Computed values

Crystal & System & Method & Remark & Result \\
\hline
TiN(111)/orthorhombic Hf0.5Zr0.5O2/TiN(111) heterostructure with one Zr atom replaced by Ti & 2.8 Å from the electrode surface plane at interface 1, coordinated by 6 O, 6.3×10¹³ cm⁻² & DFT-PBEsol & one site in one model; includes another atom's leaving its site & Bader charge transfer from defect to electrode, in electrons gained by the electrode -0.15; Bader charge on Ti 1.77 e \\
vacant O site in a stack of non-crystalline Al2O3 between TaN(001) contacts with 4.8×10¹⁴ more O atoms per cm² & mixed Al/Ta site (2 Al, 1 Ta), 2.0 Å from the electrode's outermost plane at interface 1, 8.0×10¹³ cm⁻² & hybrid DFT (HSE06) & one site in one model; includes another atom's leaving its site & Bader charge transfer from defect to electrode, in electrons gained by the electrode 0.91 \\